First-principles data

Ti6In2ON (space group Fm-3m) by GGA-PBEsol => net moment 0.1 μB/atom
Fe2PtPd (space group P4/mmm), +1.6% biaxial strain parallel to (001) by vdW-DF => net moment 1.7 μB/atom
Eu2CuZn (space group R3m) by optPBE-vdW => net moment 3.7 μB/atom
TiWSi2O8 (space group Imm2) by GGA-PBEsol (remark: doubtful: two programs disagree under PBEsol) => net moment 0.1 μB/atom
Mg2Sc2MoWO8 (space group C2/m), at 10 GPa by r2SCAN+D3(BJ)-ATM (remark: not the ground state) => net moment 0.0 μB/atom
Mn3Pd2PtNi6 (space group C2/m) by HSE03 (remark: doubtful: the cell isn't fully relaxed) => net moment 1.5 μB/atom
Mn2Ge (space group P6_3/mmc) by HSE06 => net moment 2.8 μB/atom
VAg4 (space group C2/m) by PBEsol+SOC => net moment 0.0 μB/atom